First-principles data

## α-cristobalite SiO2(101) with 4.9 single silanols per nm², etch step (*O)2(*S)SiF + HF(g) → (*O)(*S)SiF2 + *OH (HF breaking the Si-O back bond; S in place of one of the site's O neighbours), 1.63 nm² cell
rev-vdW-DF2//r²SCAN+rVV10 results
remark: r2SCAN+rVV10 missed its lab check on barriers
activation energy from the adsorbed state: 1.60 eV
ΔETS (relative to the separated reactants): 0.93 eV
activation energy of the reverse reaction: 0.79 eV

## otherwise H-passivated Si(001)-2×1 surface, reaction Cl* + H* → HCl(g) (recombinative desorption; both atoms leave one Ge atom) with both atoms from the first of two neighbouring top atoms that aren't dimerised (GeH-Cl and GeH-H), 2.36 nm² supercell
r²SCAN+rVV10 results
remark: this method missed its lab check on barriers
energy barrier: 1.89 eV
reverse activation energy from the adsorbed products: 0.65 eV

## hydrogen-passivated silicon (001) 2×1 surface with one buried Ge atom just under the reaction site, reaction Si2H6(g) + H* → SiH3* + SiH4(g) (exchange with a surface group; the molecule's Si atom gives one of its own H atoms to the leaving group, and takes the surface's) at a surface Si atom, 2.36 nm² supercell
r²SCAN+rVV10 results
remark: not checked against measurements
activation energy from the adsorbed state: 1.86 eV
energy of the transition state above the separated reactants: 1.52 eV
reverse activation energy from the adsorbed products: 1.95 eV
overall energy barrier including desorption (largest rise from any state to a later one): 1.86 eV